Calculated properties

* LiSnP [R-3m]: DFT (r2SCAN) phonon mean free path at which the normalized cumulative κ_L reaches 0.5 (BTE with r2SCAN, T = 300 K) 23.9 nm, four-phonon contribution to the total scattering rate of heat-carrying phonons at 300 K (BTE, r2SCAN) 8.5 %
* LaMnSbO6 [P312]: DFT (r2SCAN) phonon mean free path at which the normalized cumulative κ_L reaches 0.5 (BTE with r2SCAN, T = 300 K) 28.2 nm, four-phonon contribution to the total scattering rate of heat-carrying phonons at 300 K (BTE, r2SCAN) 4.4 %